Simulation summary

According to transition-state theory on r2SCAN+rVV10, the reaction ZrCl4 → ZrCl3* + Cl* at a full inhibitor layer of butanethiol (bound by BuSH → C4H9S* + ½ H2; 6.1 per nm²) on bare W(110) (1.48 nm² cell, gas at 10 Pa) (remark: not checked against measurements; from a constrained structure, not a true saddle; the final products' energy is unknown; the top may be a constrained point on the way into the layer; with estimated vibrations) has a log10 of the site-normalized net reaction rate in s⁻¹ at 150 °C, with competing channels neglected of -39.4, a log10 of the site-normalized net reaction rate in s⁻¹ at 250 °C, with competing channels neglected of -31.9 and a log10 of the site-normalized net reaction rate in s⁻¹ at 350 °C, with competing channels neglected of -26.8. At the transition-state theory on rev-vdW-DF2//r2SCAN+rVV10 level, the reaction MoO2(acac)2 → C10H13MoO6* + H* (by C-H scission, with the H going to the surface's N; MoO2(acac)2 = bis(acetylacetonato)dioxomolybdenum) on clean (100) surface of TiN (1.78 nm² supercell, gas pressure 10 Pa) (remark: this method missed its lab check on sticking probabilities; crowded by its periodic images; the adsorbed molecule has a nearly broken bond; the product can fall back, so it assumes a further step that takes 1 s; with estimated vibrations) shows a log10 of the site-normalized net reaction rate in s⁻¹ at 150 °C, with competing channels neglected of -8.7, a log10 of the site-normalized net reaction rate in s⁻¹ at 250 °C, with competing channels neglected of -6.9, a log10 of the site-normalized net reaction rate in s⁻¹ at 350 °C, with competing channels neglected of -5.7 and a log10 of the site-normalized net reaction rate in s⁻¹ at 450 °C, with competing channels neglected of -4.9. According to rev-vdW-DF2//r2SCAN+rVV10, the reaction O-H* + HfCp(NMe2)3 → O-Hf(C5H5)(NMe2)2* + HNMe2 (HfCp(NMe2)3 = (cyclopentadienyl)tris(dimethylamido)hafnium) at a full inhibitor layer of trimethoxy(phenyl)silane (bound by SiPh(OMe)3 + H* → SiC8H11O2* + CH4O; 2.5 per nm²) on amorphous HfO2 with 6.7 OH per nm² (1.19 nm² cell) (remark: not checked against measurements; a structure isn't fully relaxed; from a constrained structure, not a true saddle; one patch of a glass that a learned potential made) has a transition-state energy relative to the separated reactants of 5.50 eV, an energy barrier with respect to the adsorbed state of 6.23 eV and an increase in TS energy caused by the inhibitor, relative to the uninhibited surface, each at its best site of 6.91 eV. At the rev-vdW-DF2//r2SCAN+rVV10 level, the reaction [C8H17S]* + Ru(tmm)(CO)3 → [C8H17S]Ru(tmm)(CO)2* + CO (Ru(tmm)(CO)3 = tricarbonyl(trimethylenemethane)ruthenium) at a full inhibitor layer of 1-octanethiol (bound by OctSH → C8H17S* + ½ H2; 5.7 per nm²), less one molecule per cell, on pristine Ru(0001) (cell footprint 1.57 nm²) (remark: not checked against measurements; from a constrained structure, not a true saddle; the reference layer relaxed to a lower form; the top may be a constrained point on the way into the layer) shows a transition-state energy relative to the separated reactants of 1.07 eV. According to optB88-vdW//r2SCAN+rVV10, the reaction Mo(MeCp)(CO)2(NO) → Mo(MeCp)(CO)(NO)* + CO (Mo(MeCp)(CO)2(NO) = dicarbonyl(methylcyclopentadienyl)(nitrosyl)molybdenum) at a full inhibitor layer of acetic acid (bound by AcOH + OH* → C2H3O2* + H2O; 3.4 per nm²) on amorphous SiO2 surface bearing 4.1 OH groups per nm² (cell footprint 1.45 nm²) (remark: not checked against measurements; one patch of a glass that a learned potential made; the slab has a lower form) has a ΔE_r for forming the adsorbed products from the non-interacting reactants of 0.69 eV. According to transition-state theory on optB88-vdW//r2SCAN+rVV10, (cyclopentadienyl)trimethoxohafnium adsorbed on a full inhibitor layer of aniline (bound by aniline → C6H6N* + ½ H2; 5.4 per nm²), less one molecule per cell, on pristine Cu(111) (cell footprint 1.48 nm²) (remark: not checked against measurements; with estimated vibrations) has a base-10 logarithm of the rate constant for desorption of the intact molecule in s⁻¹ at 150 °C of 10.9 and a base-10 logarithm of the rate constant for desorption of the intact molecule in s⁻¹ at 250 °C of 12.3.